Computed values

When the CH<sub>3</sub>CH<sub>2</sub>CH<sub>2</sub>CH<sub>3</sub> adsorbate on Pt(111) is calculated with RPBE//rev-vdW-DF2 (remark: the same calculation in rev-vdW-DF2 missed its lab check), the adsorption energy (negative if bound) is 0.36 eV and the formation energy (against CH4(g) and H2(g)) is 2.74 eV.

We ran DFT-r2SCAN on an extra Al atom in fluorosilicate glass (SiOF) with 7% F (charge +1, Fermi level at mid-gap, mean over cells' lowest sites) (remark: not checked against measurements; the glass is a bond-switching model) and found that its solution energy (against bulk Al) is 1.34 eV and its solution energy (against a free Al atom) is -2.25 eV.

When an O atom (bonded to 1 In, 1 Ga and 1 Zn; 1.79 Å from the defect) at interstitial H (charge -1; as a hydroxyl; nearest metals Zn at 2.4 Å, In at 2.7 Å, In at 2.8 Å, Ga at 2.9 Å and In at 3.1 Å) in amorphous In-Ga-Zn oxide (In:Ga:Zn = 2:2:1) is calculated with DFT-r2SCAN (remark: such values missed their lab check; a learned potential made the glass; metals trap two of the electrons, and in HSE06 such forms are almost never as stable as charge +1), the quadrupole coupling C_Q of ¹⁷O is 3.93 MHz and the field-gradient asymmetry η is 0.18.

When the decomposition of surface-bound RhCl(CO)<sub>2</sub> to surface-bound Rh(CO)<sub>2</sub> and Cl on Rh(111) already carrying 6.0 Cl adatoms per nm² (cell cross-section 1.01 nm^2) is calculated with r2SCAN+rVV10//rev-vdW-DF2 (remark: the same calculation in rev-vdW-DF2 missed its lab check on clean surfaces' barriers; an adsorbed state may be short-lived; no saddle, and the path may rise further; the slab's lower magnetic state isn't used), the energy of the proposed path's top above the adsorbed reactant is 2.39 eV.

We ran DFT-r2SCAN on the Σ9 (7 7 10)/(-1 -1 14)[1-10] asymmetric tilt grain boundary in bcc Mo and found that its shortest Mo-Mo distance is 2.42 Å.

When gaseous RuCl(NH2) (name: amidochlororuthenium) is calculated with ωB97M-V//ωB97X-D3(BJ), the electronic energy of the triplet relative to the quintet is 0.33 eV.

When AlH<sub>2</sub>Cl* → AlHCl* + H* on the Al-terminated Al<sub>3</sub>Ta(110) surface is calculated with RPBE//rev-vdW-DF2 (remark: the top lies below the separated reactants or products), the activation barrier from the adsorbed reactant is 0.60 eV and the energy of the transition state relative to the gas-phase reactant is -1.03 eV.

When the first intermediate in the aqueous cleavage of the Si-N bond of SiF3-N(SiH3)2 (a cluster model of silicon nitride) by water (helped by F⁻) (3 further explicit waters, etchant at 1 mol/L, associative path; at this point: adduct) is calculated with ωB97M-V/SMD//B3LYP-D4, the Si-N Wiberg bond order (bond to the leaving group) is 0.73, the intrinsic atomic orbital charge on the central Si is 1.99 e and the intrinsic atomic orbital charge on the leaving N is -1.34 e.

When Si–F bond cleavage in Si(OH)F<sub>2</sub>-F by OH⁻ in aqueous solution (with 3 extra explicit water molecules and 1 M etchant, via an associative route) is calculated with r2SCAN-D4/SMD//B3LYP-D4 (remark: this method missed its lab check; the change with temperature is unreliable), the log10 of the Eyring rate per bond in s⁻¹ (80 °C, 1 mol/L of etchant) is 6.5.

When P42/nmc HfO<sub>2</sub> with 12.5 cation% Ce layered plane by plane into adjacent cation planes normal to the polar phase's c-axis (variable-cell relaxation to zero stress, Hf<sub>28</sub>Ce<sub>4</sub>O<sub>64</sub> supercell) is calculated with DFT-HSE06 (remark: not checked against measurements; the tetragonal cell is distorted, and is tetragonal only on average), the shortest edge of the pseudocubic cell is 5.133 Å, the middle edge of the pseudocubic cell is 5.141 Å and the longest edge of the pseudocubic cell is 5.172 Å.

We ran r2SCAN+rVV10 on the band of the Si-O stretch of OH bonded to Si (mixed with the motion of the slab's own bonds; the lower in wavenumber of 2 such; one mode per cell) on α-quartz SiO2(0001) with 9.7 geminal silanols per nm² (supercell cross-section 1.4 nm²) (remark: such values missed their lab check in r2SCAN+rVV10; less sure, as it couples to atoms that were held) and found that its harmonic wavenumber is 905 cm-1 and its harmonic wavenumber with D in place of H is 901 cm-1.

When an F atom (bonded to Si; one of 2 alike) of intact adsorbed SiF2 on bare RuAl(110) (coverage 1.00 per nm²) is calculated with r2SCAN ΔSCF on r2SCAN+rVV10 geometries (remark: its lab check passed, but had no case like this), the core-level F 1s binding energy (from the Fermi level, calibrated to one measured line) is 684.93 eV.